Simulation summary

Y$_8$GaP$_3$Se$_4$ (R-3m) by r²SCAN => average Bader volume of Y 15.8 Å³, average Bader volume of Ga 32.8 Å³, average Bader volume of P 31.2 Å³, average Bader volume of Se 32.5 Å³
KZnMnCl5 (C2/c) by r²SCAN+U+rVV10 => average Bader volume of K 21.2 Å³, average Bader volume of Zn 12.5 Å³, average Bader volume of Mn 11.5 Å³, average Bader volume of Cl 31.5 Å³